Computed values

Ruddlesden–Popper Nb2SrLi2O7 (space group I4/mmm, #139) (-3% biaxial strain in the (001) plane) was studied in DFT (PBEsol) (remark: doubtful: the differences between the cells may be largely numerical noise or rounding), where its harmonic mean of the directional hole effective masses equals 1.701 mₑ. Within DFT-LDA, ordered ZnS0.6Se0.4 (space group Cm, #8) (+1% uniaxial strain along [001]) is found to have a harmonic mean of the directional hole effective masses of 0.275 mₑ. Within DFT (PBE), MgZn5O6 (space group Cm) is found to have a harmonic mean of the directional hole effective masses of 0.581 mₑ. Within DFT (PBEsol), GaScY6N8 (space group P2/m, #10) (+2.4% biaxial strain in the (001) plane) (remark: doubtful: the gap is so narrow that the bands may be inverted) is found to have a harmonic mean of the directional hole effective masses of 0.367 mₑ. Within DFT-LDA, Bi6Se2Te7 (space group C2/m, #12) is found to have a harmonic mean of the directional hole effective masses of 0.173 mₑ. SnZnO2 (space group Pmm2, #25) was studied in PBE+D3(BJ) (remark: doubtful), where its harmonic mean of the directional hole effective masses equals 1.494 mₑ. Within DFT (PBE), CsNaCl2 (space group Cmcm) is found to have a harmonic mean of the directional hole effective masses of 1.605 mₑ. Within DFT-LDA, In2GaAlS6 (space group R3) is found to have a harmonic mean of the directional hole effective masses of 0.645 mₑ. Al2Ga6TeSe7 (space group P3m1, #156) (+1% biaxial strain in the (10-10) plane, other dimensions held) was studied in DFT-LDA, where its harmonic mean of the directional hole effective masses equals 0.262 mₑ. RbYCdN2 (space group P222) was studied in DFT (PBEsol) (remark: doubtful), where its harmonic mean of the directional hole effective masses equals 2.612 mₑ. Within LAK, In5PS4Cl2 (space group Amm2, #38) is found to have a harmonic mean of the directional hole effective masses of 0.479 mₑ. Cd3Zn3S5Se (space group P3m1) was studied in DFT-LDA, where its harmonic mean of the directional hole effective masses equals 0.378 mₑ. Sb2PClI2 (space group Pmc2_1, #26) was studied in DFT-LDA, where its harmonic mean of the directional hole effective masses equals 0.972 mₑ. In experiments on unstrained ZnS (phase not stated), the hole mass is 0.57 m_e (average weighted mass). Within DFT (PBEsol), ZnS (zinc sulfide) (space group P6_3mc, #186) (+1% biaxial strain in the (0001) plane) is found to have a harmonic mean of the directional hole effective masses of 0.361 mₑ, a strain energy of 1.707 meV atom⁻¹ and a mean in-plane stress (negative in compression) of 1.532 GPa. CdHgMg2Se4 (space group Pmm2) was studied in PBEsol+D3 (remark: doubtful), where its harmonic mean of the directional hole effective masses equals 0.242 mₑ. TaBiSn2O6 (space group Fm-3m, #225) was studied in DFT (PBE), where its harmonic mean of the directional hole effective masses equals 0.327 mₑ. ordered AlP0.6As0.4 (space group I-4m2, #119) was studied in optB88-vdW, where its harmonic mean of the directional hole effective masses equals 0.341 mₑ. Within MS2, ZrGeO4 (zirconium germanate) (space group Cmmm, #65) is found to have a harmonic mean of the directional hole effective masses of 1.742 mₑ. Within r2SCAN meta-GGA, HfAl2SrO6 (space group Imm2, #44) is found to have a harmonic mean of the directional hole effective masses of 1.259 mₑ. Within r2SCAN meta-GGA, ordered GaP0.5As0.5 (space group Cm, #8) is found to have a harmonic mean of the directional hole effective masses of 0.164 mₑ. Ge5SiP6 (space group Cm, #8) (+2.4% uniaxial strain along [100], other dimensions held) was studied in PBE+D3(BJ) (remark: doubtful: the gap is so narrow that the bands may be inverted), where its harmonic mean of the directional hole effective masses equals 0.281 mₑ. Within DFT-LDA, Cs3AgO (space group P63/mmc) (-2% biaxial strain in the (10-10) plane) (remark: doubtful) is found to have a harmonic mean of the directional hole effective masses of 5.493 mₑ. HfSi2O6 (space group C222, #21) (+1% uniaxial strain along [010]) was studied in DFT (PBE) (remark: doubtful), where its harmonic mean of the directional hole effective masses equals 2.044 mₑ. ordered Ga0.75Al0.25N (space group R-3m, #166) (-0.75% biaxial strain in the (0001) plane) was studied in r2SCAN+D3(BJ), where its harmonic mean of the directional hole effective masses equals 0.713 mₑ.